Q: What does r2SCAN give for tetragonal SrAg₂Ga₂ [P4/nmm]?
A: The electrons per atom (filled shells, Ag 4d) is 9.7, the band centre from the Fermi level (filled shells, Ag 4d) is -5.25 eV, the electrons per atom (filled shells, Ga 4s) is 1.5, the band centre from the Fermi level (filled shells, Ga 4s) is -6.16 eV, the electrons per atom (filled shells, Ga 4p) is 2.6 and the band centre from the Fermi level (filled shells, Ga 4p) is -2.34 eV.

Task: estimate the r2SCAN+U result for triclinic RbFeAs₂O₇ [P1̄].
Answer: electrons per atom (filled shells, As 4p) 1.2, band centre from the valence band top (filled shells, As 4p) -4.66 eV, electrons per atom (filled shells, O 2p) 5.0 and band centre from the valence band top (filled shells, O 2p) -2.33 eV

Task: estimate the r2SCAN+rVV10 result for rhombohedral Cs₃Tm₃PuS₈ [R3̄m].
Answer: electrons per atom (filled shells, S 3p) 4.8 and band centre from the valence band top (filled shells, S 3p) -1.78 eV

Q: What does r2SCAN+U give for hexagonal SrFe₃Cr₉O₁₉ [P6₃/mmc]?
A: The electrons per atom (filled shells, Fe 3d) is 5.7, the band centre from the valence band top (filled shells, Fe 3d) is -6.81 eV, the electrons per atom (filled shells, Cr 3d) is 4.1, the band centre from the valence band top (filled shells, Cr 3d) is -2.99 eV, the electrons per atom (filled shells, O 2p) is 5.1 and the band centre from the valence band top (filled shells, O 2p) is -4.40 eV.

Task: estimate the r2SCAN+rVV10 result for W2MoSe4S2 [P3m1].
Answer: electrons per atom (filled shells, W 5d) 5.0, band centre from the valence band top (filled shells, W 5d) -3.05 eV, electrons per atom (filled shells, Mo 4d) 5.1, band centre from the valence band top (filled shells, Mo 4d) -3.87 eV, electrons per atom (filled shells, Se 4p) 4.2 and band centre from the valence band top (filled shells, Se 4p) -3.59 eV

Task: estimate the r2SCAN result for Ba2RhRuO6 [C2/m].
Answer: electrons per atom (filled shells, Ba 5p) 5.9, band centre from the valence band top (filled shells, Ba 5p) -11.87 eV, electrons per atom (filled shells, Rh 4d) 7.2, band centre from the valence band top (filled shells, Rh 4d) -3.17 eV, electrons per atom (filled shells, Ru 4d) 5.7 and band centre from the valence band top (filled shells, Ru 4d) -4.57 eV

Q: What does r2SCAN+rVV10 give for monoclinic C₁₉H₁₈N₂O [Cc]?
A: The electrons per atom (filled shells, N 2p) is 3.6 and the band centre from the valence band top (filled shells, N 2p) is -5.94 eV.

Task: estimate the r2SCAN+U+rVV10 result for monoclinic AgPb₂MnCl₈ [P2/m].
Answer: electrons per atom (filled shells, Ag 4d) 9.7, band centre from the Fermi level (filled shells, Ag 4d) -2.62 eV, electrons per atom (filled shells, Pb 6s) 1.9, band centre from the Fermi level (filled shells, Pb 6s) -6.38 eV, electrons per atom (filled shells, Pb 6p) 1.3 and electrons per atom (filled shells, Mn 3d) 5.1

Q: What does r2SCAN give for hexagonal Mg₂RuGe [P6₃/mmc]?
A: The electrons per atom (filled shells, Ru 4d) is 7.9, the band centre from the Fermi level (filled shells, Ru 4d) is -2.01 eV, the electrons per atom (filled shells, Ge 4s) is 1.5, the band centre from the Fermi level (filled shells, Ge 4s) is -9.05 eV, the electrons per atom (filled shells, Ge 4p) is 3.3 and the band centre from the Fermi level (filled shells, Ge 4p) is -3.37 eV.

Q: What does r2SCAN+rVV10 give for LiBBr4 [P-42c]?
A: The electrons per atom (filled shells, B 2p) is 2.2, the electrons per atom (filled shells, Br 4p) is 5.2 and the band centre from the valence band top (filled shells, Br 4p) is -1.67 eV.

Task: estimate the r2SCAN+rVV10 result for rhombohedral NaTlSn₂I₆ [R3].
Answer: electrons per atom (filled shells, I 5p) 5.3 and band centre from the valence band top (filled shells, I 5p) -2.52 eV

Task: estimate the r2SCAN result for orthorhombic Ca₈Zn₂Sn [Imm2].
Answer: electrons per atom (filled shells, Zn 3d) 10, band centre from the Fermi level (filled shells, Zn 3d) -6.90 eV, electrons per atom (filled shells, Sn 5s) 1.8, band centre from the Fermi level (filled shells, Sn 5s) -7.33 eV, electrons per atom (filled shells, Sn 5p) 4.5 and band centre from the Fermi level (filled shells, Sn 5p) -1.91 eV